DFT results

crystal, case, method, remark, result
gas-phase reaction IrCp(cod) → IrCp + cod, "cod: 1,5-cyclooctadiene", CCSD(T)//PBE0-D3(BJ), not checked against measurements, "bond dissociation enthalpy, ΔH_298 508.4 kJ/mol"
bare amorphous HfO2, "inhibitor layer of (dimethylamino)trimethylsilane (bound by SiMe3(NMe2) → SiC3H9* + C2H6N*), 1.19 nm² cell", optB88-vdW//r2SCAN+rVV10, r2SCAN+rVV10 missed its lab check on layers' densities and losses; one more molecule would fit; one patch of a glass that a learned potential made; sensitive to the site, mean reaction energy of the molecules added between 0 and 0.8 per nm² -2.05 eV; mean reaction energy of the molecules added between 0.8 and 1.7 per nm² -1.30 eV
bare W(110) versus amorphous SiO2 with 4.1 OH per nm², "initial uptake of tetrakis(ethylmethylamido)hafnium after the inhibitor bis(dimethylamino)dimethylsilane (100 Pa; a layer with a one-molecule gap in each cell wherever it stays), precursor at 10 Pa", transition-state theory on rev-vdW-DF2//r2SCAN+rVV10 (no better than guessing on published processes), "this method missed its lab check on sticking probabilities; first steps on ideal surfaces, not a film's selectivity; one patch of a glass that a learned potential made; the slab has a lower form; this approach missed its lab check on selectivity; uptake on SiO2 may be too high", decadic logarithm of the uptake rate ratio r(W(110))/r(SiO2) at 150 °C 2.5; decadic logarithm of the uptake rate ratio r(W(110))/r(SiO2) at 250 °C 3.4
the reaction CH2C(O)CH2O* + O* → CH2C(O)CHO* + OH* on Cu(111), -, harmonic transition-state theory on r2SCAN+rVV10//rev-vdW-DF2, the same calculation in rev-vdW-DF2 missed its lab check on barriers, log10 of the forward rate constant in site⁻¹ s⁻¹ at 200 °C and unit coverages 0.5; log10 of the forward rate constant in site⁻¹ s⁻¹ at 300 °C and unit coverages 2.7; log10 of the forward rate constant in site⁻¹ s⁻¹ at 400 °C and unit coverages 4.3; log10 of the reverse reaction rate per site in s⁻¹ at unit coverages and 300 °C 1.2
the gas-phase dissociative electron attachment e⁻ + NMe2Pr → nPr + NMe2⁻, "parent molecule: N,N-dimethylpropylamine", B2GP-PLYP-D3(BJ)//ωB97X-D3(BJ), not checked against measurements, thermochemical onset at 0 K 2.74 eV
Ir(111) with 1.0 O per nm² on its terrace, "etch step *Ir + *O → IrO(g) (the Ir is an adatom, and takes O from the terrace), 1.02 nm² cell", rev-vdW-DF2//r2SCAN+rVV10, not checked against measurements; a higher saddle may lie on the way; its electronic state is in doubt, activation barrier 0.56 eV; reverse barrier from the adsorbed products 0.63 eV
missing O atom near the interface of an Al2O3 film on Al0.25Ga0.75N(0001), "a-Al2O3/Al0.25Ga0.75N(000-1) N-face, interface 2, 1.1 Å into the a-Al2O3, site bonded to 3 Al, E_F = E_VBM(Al0.25Ga0.75N), O2 molecule reference", HISS, one site in one model; the defect moves or rebonds away from this site; not checked against measurements, formation energy (q = +1) 4.36 eV; formation energy (q = 0) 6.31 eV; formation energy (q = -1) 10.80 eV
Ga-Zn-O in the amorphous phase (Ga:Zn at. ratio 1:5), "Zn atom (bonded to 4 O; to 5 O without the defect; 3.90 Å from the defect) at an O vacancy holding two H (charge +2; as one H on metal and a hydroxyl; the missing O was bonded to 2 Ga and 1 Zn; nearest metals Ga at 1.4 Å, Zn at 1.9 Å, Ga at 2.3 Å, Zn at 3.6 Å and Zn at 3.6 Å)", r²SCAN, "not checked against measurements; a learned potential made the glass; includes a lasting rearrangement of the glass; without the cell's charged background, about 0.2 eV higher per unit of positive charge; with the core hole its sign may differ", Zn 1s BE shift (initial state only) vs. mean Zn BE of the defect-free film 0.04 eV; initial-state Zn 1s core-level shift (CLS) from the same atom's binding energy in the pristine structure 0.16 eV
the gas-phase dissociation FeBr(CO)2 → FeBr(CO) + CO, -, CCSD(T)//ωB97X-D3(BJ), not checked against measurements; a ground state's spin is unsure, BDE at 0 K 0.73 eV
"Mo(110), with half a layer of O in threefold hollows (2×1)", "C atom (bonded to 2 H, C and Al; C-C 1.53 Å, C-Al 2.03 Å) of intact adsorbed AlEt3, coverage 0.89 per nm²", RPBE ΔSCF on r2SCAN+rVV10 geometries, "not checked against measurements; at best metastable, as a reacted form is lower", "core-level C 1s binding-energy shift (relative to C bonded to 2 H, C and Al in gaseous AlEt3, after adding the adsorbate-free surface's work function) -1.36 eV"
an adlayer of Cp on Al-terminated θ-CuAl2(001), 1.46 nm² cell, r2SCAN+rVV10//rev-vdW-DF2, not checked against measurements, "E_f per adsorbate at 0.7 nm⁻² (average, referenced to CH4(g) and H2(g)) 5.75 eV; E_f per adsorbate at 1.4 nm⁻² (average, referenced to CH4(g) and H2(g)) 5.73 eV; E_f per adsorbate at 2.1 nm⁻² (average, referenced to CH4(g) and H2(g)) 5.73 eV; E_f per adsorbate at 2.7 nm⁻² (average, referenced to CH4(g) and H2(g)) 5.69 eV; E_f per adsorbate at 3.4 nm⁻² (average, referenced to CH4(g) and H2(g)) 6.05 eV; E_f per adsorbate at 4.1 nm⁻² (average, referenced to CH4(g) and H2(g)) 6.19 eV"
isolated neutral S–Ag atom pair, "energies in the center-of-mass system, classical scattering by the repulsive branch of the lowest state identified", scalar-relativistic LDA, not checked against measurements, diffusion cross section at 100 eV 3.70 Å²; diffusion cross section at 300 eV 2.33 Å²; diffusion cross section at 1000 eV 1.24 Å²; diffusion cross section at 3000 eV 0.603 Å²